Simulation summary

Within r2SCAN+U, PbV2(P2O7)2 [P-1] is found to have a modulus of rigidity (G) of 42.6 GPa, a Young's modulus of elasticity of 108 GPa, a Poisson coefficient of 0.27, a ρ of 4.17 g/cm^3, a bulk modulus (K) of 70.4 GPa and a universal anisotropy index A^U of 1.9. Within r2SCAN+rVV10, Cs4ThNp3Se8 [R-3m] is found to have a DOS at EF with SOC of 0.41 per eV per atom. Within HSE, NaCu3Te2 [R-3m] is found to have a calculated bandgap of 1.04 eV. Nb12Pd3In [Pmmm] was studied in r²SCAN, where its N(EF) equals 1.24 per eV per atom. Within r²SCAN, RbSb(CO3)2 [C2/c] is found to have an enthalpy of formation of -1.53 eV atom⁻¹. Within r2SCAN shifted to the HSE06 gap, CmMnPO [P4/nmm] is found to have a long-wavelength refractive index of 3.06, a high-frequency dielectric constant of 9.39, a real refractive index (589 nm) of 3.61, a double refraction at long wavelengths of 0.391, a birefringence (λ = 589 nm) of 0.609 and a direct optical absorption onset E_onset at 1 μm⁻¹ of 1.72 eV. NaSrAsO4 [Pnma] was studied in r²SCAN, where its energy spacing of the two uppermost valence bands equals 0.00 eV. Within r²SCAN, Ti20Al3Si9 [Pm] is found to have an enthalpy of formation of -0.67 eV atom⁻¹.